Computed values

γ-tantalum oxynitride, O_N, Wyckoff position 4i (0.05, 0, 0.86), at the chemical potential limit that most favours the defect by r2SCAN with HSE06 band edges (remark: further charges may be stable) → formation energy in the 0 charge state with the Fermi level at the valence band maximum 0.65 eV
rhodium(III) oxide(II), Mn_Rh, growth conditions giving the lowest defect formation energy by r2SCAN with HSE06 band edges (remark: further charges may be stable) → formation energy in the +1 charge state with the Fermi level at the valence band maximum -0.73 eV, formation energy in the 0 charge state with the Fermi level at the valence band maximum 0.48 eV
V2Te2O9 (P2_1/c, No. 14), Si_V, lattice site 4e (0.29, 0.54, 0.26), growth environment where the defect forms most readily by r2SCAN with HSE06 band edges → formation energy in the +2 charge state with the Fermi level at the valence band maximum 1.88 eV, formation energy in the 0 charge state with the Fermi level at the valence band maximum 2.54 eV, formation energy in the -1 charge state with the Fermi level at the valence band maximum 3.81 eV
SrIn2O4 (strontium indate) (Pnma, No. 62), Cl_O, Wyckoff position 4c at (0.48, 0.25, 0.28), growth conditions giving the defect its lowest formation energy by r2SCAN with HSE06 band edges (remark: further charges may be stable) → formation energy in the +1 charge state with the Fermi level at the valence band maximum -0.74 eV
BaGe4O9 (P321), As on Ge's site, site 6g at 0.15 0.66 0.59, in the growth that favours it most by r2SCAN with HSE06 band edges (remark: The perfect crystal gains by a distortion that a defect or a carrier set off in another calculation, so it is probably unstable at 0 K, and these numbers are for the undistorted form) → formation energy in the 0 charge state with the Fermi level at the valence band maximum 1.64 eV
SrSnSi3O9 (P-6c2), Sb on Sn's site, in the growth that favours it most by r2SCAN with HSE06 band edges → formation energy in the 0 charge state with the Fermi level at the valence band maximum 1.48 eV
LaBiCu2O2Se2 (P4mm, No. 99), F_O, growth conditions giving the lowest defect formation energy by r2SCAN with HSE06 band edges → formation energy in the +1 charge state with the Fermi level at the valence band maximum 0.45 eV
spinel zinc gallate (Fd-3m, No. 227), O_i, growth conditions giving the lowest defect formation energy by r2SCAN with HSE06 band edges → formation energy in the +3 charge state with the Fermi level at the valence band maximum 1.83 eV
GaAl2N3 (Cm, No. 8), Al_i, growth conditions giving the lowest defect formation energy by r2SCAN with HSE06 band edges → formation energy in the +3 charge state with the Fermi level at the valence band maximum -0.12 eV, formation energy in the +2 charge state with the Fermi level at the valence band maximum 2.76 eV, formation energy in the +1 charge state with the Fermi level at the valence band maximum 5.18 eV, formation energy in the -1 charge state with the Fermi level at the valence band maximum 13.80 eV
scheelite-type lutetium orthovanadate (I4_1/a, No. 88), Si_V, growth conditions giving the lowest defect formation energy by r2SCAN with HSE06 band edges (remark: further charges may be stable) → formation energy in the 0 charge state with the Fermi level at the valence band maximum 1.69 eV, formation energy in the -1 charge state with the Fermi level at the valence band maximum 2.88 eV
Cd4TeSe3 (P-43m, No. 215), V_Cd, growth conditions giving the lowest defect formation energy by r2SCAN+rVV10 with HSE06 band edges (remark: further charges may be stable) → formation energy in the +4 charge state with the Fermi level at the valence band maximum 2.37 eV, formation energy in the +3 charge state with the Fermi level at the valence band maximum 1.84 eV, formation energy in the +2 charge state with the Fermi level at the valence band maximum 1.64 eV, formation energy in the 0 charge state with the Fermi level at the valence band maximum 2.22 eV, formation energy in the -1 charge state with the Fermi level at the valence band maximum 2.63 eV, formation energy in the -2 charge state with the Fermi level at the valence band maximum 3.35 eV
BaY2O4 (Pnma), La on Ba's site, in the growth that favours it most by r2SCAN with HSE06 band edges (remark: further charges may be stable) → formation energy in the +1 charge state with the Fermi level at the valence band maximum -3.64 eV
Si (silicon), Gd_Si, growth conditions giving the lowest defect formation energy by r2SCAN with HSE06 band edges → formation energy in the +1 charge state with the Fermi level at the valence band maximum 3.91 eV
Hf3O3N2 (Cmcm, No. 63), Nb_Hf, 8f (0, 0.14, 0.56), growth conditions giving the lowest defect formation energy by r2SCAN with HSE06 band edges (remark: further charges may be stable) → formation energy in the +1 charge state with the Fermi level at the valence band maximum -1.55 eV, formation energy in the 0 charge state with the Fermi level at the valence band maximum 1.65 eV, formation energy in the -1 charge state with the Fermi level at the valence band maximum 5.21 eV, formation energy in the -2 charge state with the Fermi level at the valence band maximum 9.38 eV, formation energy in the -3 charge state with the Fermi level at the valence band maximum 13.51 eV
Zr3O3N2 (Cm, No. 8), N_O, 2a site (0.55, 0, 0.01), most favorable growth conditions for the defect by r2SCAN with HSE06 band edges (remark: further charges may be stable) → formation energy in the 0 charge state with the Fermi level at the valence band maximum 1.98 eV
La3AlO6 (Cmc2_1, No. 36), Pr_La, 4a site (0, 0.11, 0), most favorable growth conditions for the defect by r2SCAN with HSE06 band edges → formation energy in the 0 charge state with the Fermi level at the valence band maximum 0.00 eV
Ba2SrTeO6 (R-3), La on Ba's site, in the growth that favours it most by r2SCAN with HSE06 band edges → formation energy in the +1 charge state with the Fermi level at the valence band maximum -2.01 eV, formation energy in the -1 charge state with the Fermi level at the valence band maximum 6.20 eV
Ba4Bi2O (I4mm), F on O's site, in the growth that favours it most by r2SCAN+rVV10 with HSE06 band edges → formation energy in the +1 charge state with the Fermi level at the valence band maximum -1.07 eV, formation energy in the 0 charge state with the Fermi level at the valence band maximum 0.00 eV
Li2Ti6O13 (lithium hexatitanate) (C2/m, No. 12), O_i, growth conditions giving the lowest defect formation energy by r2SCAN with HSE06 band edges → formation energy in the +1 charge state with the Fermi level at the valence band maximum 0.25 eV
BaMgAsF (P4/nmm, No. 129), F_As, growth conditions giving the lowest defect formation energy by r2SCAN with HSE06 band edges (remark: further charges may be stable) → formation energy in the +1 charge state with the Fermi level at the valence band maximum 0.28 eV
Ba2SrSeO6 (Fm-3m), La on Ba's site, in the growth that favours it most by r2SCAN with HSE06 band edges → formation energy in the +1 charge state with the Fermi level at the valence band maximum -0.51 eV
CdI2-type zirconium diselenide, Mn_Zr, growth conditions giving the lowest defect formation energy by r2SCAN+rVV10 with HSE06 band edges → formation energy in the 0 charge state with the Fermi level at the valence band maximum 0.70 eV, formation energy in the -1 charge state with the Fermi level at the valence band maximum 1.20 eV
Nb2OF8 (P2/c, No. 13), V_F, 4g (0.46, 0.1, 0.08), in the defect's most favourable growth limit by r2SCAN+rVV10 with HSE06 band edges → formation energy in the 0 charge state with the Fermi level at the valence band maximum 0.81 eV
YBiO3 (Pnma, No. 62), Sn_Bi, growth conditions giving the lowest defect formation energy by r2SCAN with HSE06 band edges → formation energy in the +1 charge state with the Fermi level at the valence band maximum -0.29 eV
BaTi5O11 (barium pentatitanate) (P2_1/c, No. 14), Mn_Ti, lattice site 4e (0.49, 0.17, 0.07), growth environment where the defect forms most readily by r2SCAN with HSE06 band edges → formation energy in the +1 charge state with the Fermi level at the valence band maximum -0.96 eV, formation energy in the 0 charge state with the Fermi level at the valence band maximum -0.05 eV, formation energy in the -1 charge state with the Fermi level at the valence band maximum 2.98 eV
SrNb2O6 (strontium metaniobate) (P2_1/c, No. 14), W_Nb, lattice site 4e (0.01, 0.53, 0.14), growth environment where the defect forms most readily by r2SCAN with HSE06 band edges → formation energy in the +1 charge state with the Fermi level at the valence band maximum -3.58 eV, formation energy in the 0 charge state with the Fermi level at the valence band maximum 0.50 eV, formation energy in the -1 charge state with the Fermi level at the valence band maximum 4.76 eV
orthorhombic zirconium tungsten phosphate, V_W, growth conditions giving the lowest defect formation energy by r2SCAN with HSE06 band edges → formation energy in the +1 charge state with the Fermi level at the valence band maximum 4.62 eV, formation energy in the -1 charge state with the Fermi level at the valence band maximum 10.10 eV, formation energy in the -2 charge state with the Fermi level at the valence band maximum 13.73 eV
MgCdTe2 (I-42d, No. 122), Cd_i, growth conditions giving the lowest defect formation energy by r2SCAN+rVV10 with HSE06 band edges (remark: further charges may be stable) → formation energy in the +2 charge state with the Fermi level at the valence band maximum -1.21 eV
Ba2WO3F4 (Cc), interstitial W, in the growth that favours it most by r2SCAN with HSE06 band edges (remark: further charges may be stable) → formation energy in the 0 charge state with the Fermi level at the valence band maximum 5.52 eV
Nb2MoO8 (P1, No. 1), Mo_Nb, 1a site (0, 0, 0), most favorable growth conditions for the defect by r2SCAN with HSE06 band edges (remark: further charges may be stable) → formation energy in the +1 charge state with the Fermi level at the valence band maximum -2.23 eV, formation energy in the 0 charge state with the Fermi level at the valence band maximum 0.21 eV
CaGa2Se4 (calcium selenogallate) (Fddd, No. 70), V_Ca, Wyckoff position 8b at (0.12, 0.12, 0.62), most favourable chemical potential limit for the defect by r2SCAN with HSE06 band edges → formation energy in the +2 charge state with the Fermi level at the valence band maximum 0.86 eV
Cd3O2S (Cc, No. 9), S_Cd, 4a site (0, 0.08, 0), most favorable growth conditions for the defect by r2SCAN with HSE06 band edges (remark: further charges may be stable) → formation energy in the +4 charge state with the Fermi level at the valence band maximum -1.48 eV, formation energy in the +2 charge state with the Fermi level at the valence band maximum 0.27 eV